Simulation summary

crystal	system	functional	remark	result
gaseous SiEtCl2	name: dichloro(ethyl)silicon	B2GP-PLYP-D3(BJ)//ωB97X-D3(BJ)	not checked against measurements	vertical ionisation energy (VIE) 8.27 eV; AIE 7.12 eV; VEA 1.21 eV; vertical detachment energy (VDE) of the anion 2.83 eV
gaseous Ru(cod)(CO)2	name: dicarbonyl(1,5-cyclooctadiene)ruthenium	PBE0-D3(BJ)//ωB97X-D3(BJ)	not checked against measurements	vertical ionisation energy (VIE) 7.40 eV; AIE 6.33 eV; VEA 0.82 eV; AEA 1.16 eV; vertical detachment energy (VDE) of the anion 1.57 eV
gaseous IrCp(CO)(CNMe)	name: carbonyl(cyclopentadienyl)(methyl isocyanide)iridium	r2SCAN-D4//ωB97X-D3(BJ)	not checked against measurements	vertical ionisation energy (VIE) 6.70 eV; AIE 6.60 eV
gaseous MoEtCl4	name: tetrachloro(ethyl)molybdenum	r2SCAN-D4//ωB97X-D3(BJ)	not checked against measurements	vertical ionisation energy (VIE) 8.37 eV; adiabatic ionisation potential (AIP) for forming the rearranged cation 7.90 eV; VEA 2.89 eV; AEA 3.40 eV; vertical detachment energy (VDE) of the anion 3.46 eV
gaseous GaFBr2	name: dibromofluorogallium	ωB97M-V//ωB97X-D3(BJ)	-	vertical ionisation energy (VIE) 11.29 eV
gaseous SiF3I	name: trifluoroiodosilane	CCSD(T)//ωB97X-D3(BJ)	-	vertical ionisation energy (VIE) 10.76 eV; AIE 10.31 eV
gaseous AlMe(iBu)	name: isobutyl(methyl)aluminium	CCSD(T)//ωB97X-D3(BJ)	not checked against measurements	vertical ionisation energy (VIE) 6.76 eV; VEA 0.70 eV; AEA 1.08 eV; vertical detachment energy (VDE) of the anion 1.30 eV
gaseous Fe(acac)	name: (acetylacetonato)iron	B2GP-PLYP-D3(BJ)//ωB97X-D3(BJ)	not checked against measurements; a ground state's spin is unsure	vertical ionisation energy (VIE) 6.59 eV; AIE 6.20 eV; AEA 0.45 eV